DFT results

the aqueous cleavage of the Si-Si bond of SiH(SiH3)(OH)-SiH3 (a cluster model of silicon) by HF2⁻, 3 further explicit waters, etchant at 1 mol/L, associative path | ωB97M-V/SMD//B3LYP-D4 (remark: this method missed its lab check; the change with temperature is unreliable) | ΔG‡ at 80 °C (maximum rise in G from the reactants or any prior minimum): 71.9 kJ mol⁻¹ | per-bond log10 TST rate (rate in s⁻¹) for 1 M etchant at T = 80 °C: 2.2
the aqueous cleavage of the Si-O bond of Si(OSiH3)2(CH3)-OSiH3 (a cluster model of a low-k organosilicate) by NH3, 3 further explicit waters, etchant at 1 mol/L, associative path | ωB97M-V/SMD//B3LYP-D4 (remark: this method missed its lab check; the change with temperature is unreliable) | ΔG‡ at 80 °C (maximum rise in G from the reactants or any prior minimum): 147.6 kJ mol⁻¹ | per-bond log10 TST rate (rate in s⁻¹) for 1 M etchant at T = 80 °C: -9.0
the aqueous cleavage of the Zn-O bond of Zn(OH)(H2O)2-OZn(OH)(H2O)2 (a cluster model of an oxide of In, Ga, Zn or Sn, such as IGZO or ITO) by NH3, 3 further explicit waters, etchant at 1 mol/L, a path on which the metal first binds the new group | ωB97M-V/SMD//B3LYP-D4 (remark: this method missed its lab check; the change with temperature is unreliable; the metal has fewer neighbors than in many solids, so may react far more easily than its film; the metal may hold too few waters; ωB97M-V's barriers on metals are below measured ones; forms with a further bridge, which can be much lower, were left out) | ΔG‡ at 80 °C (maximum rise in G from the reactants or any prior minimum): 36.0 kJ mol⁻¹ | per-bond log10 TST rate (rate in s⁻¹) for 1 M etchant at T = 80 °C: 7.5
H<sub>2</sub>PO<sub>4</sub>⁻-assisted hydrolysis of the Si–N bond in Si(NH<sub>2</sub>)<sub>2</sub>F-NHSiH<sub>3</sub> (a silicon nitride cluster model) in aqueous solution, with 3 extra explicit water molecules and 1 M etchant, via an associative route | ωB97M-V/SMD//B3LYP-D4 (remark: this method missed its lab check; the change with temperature is unreliable; ωB97M-V's Si-N barriers are far below those from measured etch rates) | ΔG‡ at 80 °C (maximum rise in G from the reactants or any prior minimum): 49.0 kJ mol⁻¹ | per-bond log10 TST rate (rate in s⁻¹) for 1 M etchant at T = 80 °C: 5.6 | ΔG‡ at 160 °C (maximum rise in G from the reactants or any prior minimum): 65.3 kJ mol⁻¹ | per-bond log10 TST rate (rate in s⁻¹) for 1 M etchant at T = 160 °C: 5.1
H<sub>3</sub>PO<sub>4</sub>-facilitated splitting of the Si–N linkage of Si(OH)<sub>3</sub>-N(SiH<sub>3</sub>)<sub>2</sub> (a molecular model of silicon nitride) by water in aqueous media, with 3 extra explicit water molecules and 1 M etchant, via an associative route | ωB97M-V/SMD//B3LYP-D4 (remark: this method missed its lab check; the change with temperature is unreliable; ωB97M-V's Si-N barriers are far below those from measured etch rates) | ΔG‡ at 80 °C (maximum rise in G from the reactants or any prior minimum): 88.8 kJ mol⁻¹ | per-bond log10 TST rate (rate in s⁻¹) for 1 M etchant at T = 80 °C: -0.3 | ΔG‡ at 160 °C (maximum rise in G from the reactants or any prior minimum): 106.5 kJ mol⁻¹ | per-bond log10 TST rate (rate in s⁻¹) for 1 M etchant at T = 160 °C: 0.1
Y-O bond breaking by H<sub>2</sub>O<sub>2</sub>(aq), without O-O scission, in Y<sub>2</sub>O<sub>3</sub> modeled as an YF<sub>2</sub>(H<sub>2</sub>O)-OY(OH)<sub>2</sub>(H<sub>2</sub>O) cluster, 3 additional explicit H₂O, etchant at 1 mol L⁻¹, path starting with binding of the new group at the metal center | ωB97M-V/SMD//B3LYP-D4 (remark: this method missed its lab check; the change with temperature is unreliable; the metal has fewer neighbors than in many solids, so may react far more easily than its film; the metal may hold too few waters; ωB97M-V's barriers on metals are below measured ones; forms with a further bridge, which can be much lower, were left out) | ΔG‡ at 80 °C (maximum rise in G from the reactants or any prior minimum): 44.5 kJ mol⁻¹ | per-bond log10 TST rate (rate in s⁻¹) for 1 M etchant at T = 80 °C: 6.3
the aqueous cleavage of the Si-Br bond of SiH2(SiH3)-Br (a cluster model of silicon after a halogen's etch) by water (helped by HF), 3 further explicit waters, etchant at 1 mol/L, associative path | ωB97M-V/SMD//B3LYP-D4 (remark: this method missed its lab check; the change with temperature is unreliable; rough, as its top isn't a saddle) | ΔG‡ at 80 °C (maximum rise in G from the reactants or any prior on- or off-path minimum): 45.7 kJ mol⁻¹ | per-bond log10 TST rate (rate in s⁻¹) for 1 M etchant at T = 80 °C: 6.1
aqueous cleavage of the Si-H bond of Si(OH)-H on an edge of a ten-atom cage cut from silicon and capped with H, as on a (100) face (a cluster model of silicon) by HF, with 3 extra explicit water molecules and 1 M etchant, via an associative route | ωB97M-V/SMD//B3LYP-D4 (remark: this method missed its lab check; the change with temperature is unreliable) | ΔG‡ at 80 °C (maximum rise in G from the reactants or any prior minimum): 75.1 kJ mol⁻¹ | per-bond log10 TST rate (rate in s⁻¹) for 1 M etchant at T = 80 °C: 1.8
Hf-N bond breaking at the oxidized surface of hafnium nitride (modeled by the cluster Hf(OH)<sub>3</sub>-NH<sub>2</sub>) by an aqueous F⁻ etchant, 3 additional explicit H₂O, etchant at 1 mol L⁻¹, path starting with binding of the new group at the metal center | ωB97M-V/SMD//B3LYP-D4 (remark: this method missed its lab check; the change with temperature is unreliable; the metal has fewer neighbors than in many solids, so may react far more easily than its film; the metal may hold too few waters; ωB97M-V's barriers on metals are below measured ones) | ΔG‡ at 80 °C (maximum rise in G from the reactants or any prior minimum): 46.9 kJ mol⁻¹ | per-bond log10 TST rate (rate in s⁻¹) for 1 M etchant at T = 80 °C: 5.9
the aqueous cleavage of the Si-N bond of Si(OH)3-NH2 (a cluster model of silicon nitride) by OH⁻, no further explicit waters, etchant at 1 mol/L, associative path | ωB97M-V/SMD//B3LYP-D4 (remark: this method missed its lab check; the change with temperature is unreliable; with so few waters the separated reactants lie too high, so the etchant seems too reactive; ωB97M-V's Si-N barriers are far below those from measured etch rates) | ΔG‡ at 80 °C (maximum rise in G from the reactants or any prior minimum): 86.8 kJ mol⁻¹ | per-bond log10 TST rate (rate in s⁻¹) for 1 M etchant at T = 80 °C: 0.0
aqueous-phase Ge-O bond scission by H<sub>3</sub>PO<sub>4</sub> in the SiGe oxide model cluster Ge(OH)<sub>2</sub>F-OSiH<sub>3</sub>, with 3 extra explicit water molecules and 1 M etchant, via an associative route | ωB97M-V/SMD//B3LYP-D4 (remark: this method missed its lab check; the change with temperature is unreliable) | ΔG‡ at 80 °C (maximum rise in G from the reactants or any prior minimum): 62.2 kJ mol⁻¹ | per-bond log10 TST rate (rate in s⁻¹) for 1 M etchant at T = 80 °C: 3.7 | ΔG‡ at 160 °C (maximum rise in G from the reactants or any prior minimum): 80.7 kJ mol⁻¹ | per-bond log10 TST rate (rate in s⁻¹) for 1 M etchant at T = 160 °C: 3.2
F⁻-assisted hydrolysis of the Si–Ge bond in SiH<sub>2</sub>(GeH<sub>3</sub>)-GeH<sub>3</sub> (SiGe cluster model) in aqueous solution, 3 additional explicit water molecules, 1 M etchant, direct pathway without adduct formation | ωB97M-V/SMD//B3LYP-D4 (remark: this method missed its lab check; the change with temperature is unreliable; ωB97M-V's barriers for Ge and SiGe are far above those from measured etch rates) | ΔG‡ at 80 °C (maximum rise in G from the reactants or any prior minimum): 99.3 kJ mol⁻¹ | per-bond log10 TST rate (rate in s⁻¹) for 1 M etchant at T = 80 °C: -1.8
aqueous cleavage of the Si-O bond of Si(OSi(OH)3)F2-OSi(OH)3 (a cluster model of SiO2) by HF with H3O⁺, associative mechanism, 3 additional explicit waters, preformed etchant complex at 1 mol/L | ωB97M-V/SMD//B3LYP-D4 (remark: this method missed its lab check; the change with temperature is unreliable) | ΔG‡ at 80 °C (maximum rise in G from the reactants or any prior minimum): 58.9 kJ mol⁻¹ | log10 of the pseudo-first-order Eyring rate constant per bond in s⁻¹ at 80 °C and 1 mol/L preassociated etchant: 4.1
aqueous-phase reaction in which HO<sub>2</sub>⁻ oxidizes the Ge-Ge bond of the germanium model cluster Ge(GeH<sub>3</sub>)<sub>2</sub>(OH)-GeH<sub>3</sub>, extra explicit H2O: 3, etchant: 1 mol/L, mechanism: one-step oxidation | ωB97M-V/SMD//B3LYP-D4 (remark: this method missed its lab check; the change with temperature is unreliable; ωB97M-V's barriers for Ge and SiGe are far above those from measured etch rates) | ΔG‡ at 80 °C (maximum rise in G from the reactants or any prior minimum): 90.1 kJ mol⁻¹ | per-bond log10 TST rate (rate in s⁻¹) for 1 M etchant at T = 80 °C: -0.5
Si–O scission by HF<sub>2</sub>⁻(aq) in Si(OH)<sub>3</sub>-OPO(OH)<sub>2</sub> (PSG cluster model), with 3 extra explicit water molecules and 1 M etchant, via an associative route | ωB97M-V/SMD//B3LYP-D4 (remark: this method missed its lab check; the change with temperature is unreliable) | ΔG‡ at 80 °C (maximum rise in G from the reactants or any prior minimum): 26.4 kJ mol⁻¹ | per-bond log10 TST rate (rate in s⁻¹) for 1 M etchant at T = 80 °C: 9.0
aqueous cleavage of the Si-O bond of Si(OH)2-O in the ring Si(OH)2O(SiH2O)4 (a cluster model of SiO2) by F⁻, with 3 extra explicit water molecules and 1 M etchant, via an associative route | ωB97M-V/SMD//B3LYP-D4 (remark: this method missed its lab check; the change with temperature is unreliable) | ΔG‡ at 80 °C (maximum rise in G from the reactants or any prior minimum): 66.7 kJ mol⁻¹ | per-bond log10 TST rate (rate in s⁻¹) for 1 M etchant at T = 80 °C: 3.0